DFT results

α-cristobalite SiO2(101) surface with 4.9 single silanol groups per nm², band of the O-H stretch of weakly hydrogen-bonded OH bonded to Si (the higher in wavenumber of 2 such; one mode per cell) at the reacting site after the step O-Ru(C5H5)* + H2O + H2O → O-Ru(OH)* + CpH + H2O (earlier: RuCp2 binds at O-H and loses Cp as CpH), cell area 1.6 nm² by r2SCAN+rVV10 (remark: such values missed their lab check in r2SCAN+rVV10; the product may have lower forms) → harmonic normal-mode frequency 3757 cm⁻¹, ν̃_harm with H replaced by ²H 2736 cm⁻¹
tetragonal (P42/nmc) ZrO2 co-doped with 12.5 at.% Sc and 6.25 at.% W (cation basis), zero pressure, one Zr26Sc4W2O64 SQS by r²SCAN (remark: not checked against measurements; the tetragonal cell is distorted, and is tetragonal only on average) → one third of the trace of the optical dielectric tensor 5.08
o-HfO2 in Pca21, H(i)-Ti(Hf) pair, charge -3, spin 1, about C1 symmetry, nucleus: Ti with 7 O at 2.18 to 2.41 Å, part of the defect and with the most spin by r2SCAN on HSE06 geometries (remark: transition-metal guests' couplings missed their lab check; the electron may be partly the host's own; the orbital term is left out, and may be large; in a test radical the isotropic part was over 25% off the all-electron value) → axial component of the ⁴⁷Ti hyperfine tensor, (A∥ − a_iso)/2 -1.79 MHz
reaction Al(C2H5)3* → Al(C2H5)2* + C2H5* on Al-terminated γ-TiAl(110) precovered with 2.9 CH3CH(CH3)O per nm², surface cell area 1.37 nm² by harmonic transition-state theory on r2SCAN+rVV10//rev-vdW-DF2 (remark: the same calculation in rev-vdW-DF2 missed its lab check on clean surfaces' barriers; it may split as it lands; the saddle has no imaginary mode on a rigid slab; the slab's lower magnetic state isn't used; may be too fast, as any rise to the separated fragments isn't counted) → log10(k1/s⁻¹), forward step, T = 200 °C 10.7, log10(k1/s⁻¹), forward step, T = 300 °C 10.8, log10(k1/s⁻¹), forward step, T = 400 °C 10.9